K₃MgIn₃Br₈ in R3̄m, rhombohedral; r²SCAN+rVV10; number of electrons in occupied 3p states per K atom: 6.0; occupied K 3p band center relative to the valence band maximum: -12.96 eV; number of electrons in occupied 5s states per In atom: 1.9; occupied In 5s band center relative to the valence band maximum: -2.30 eV; number of electrons in occupied 5p states per In atom: 0.8; number of electrons in occupied 4p states per Br atom: 5.6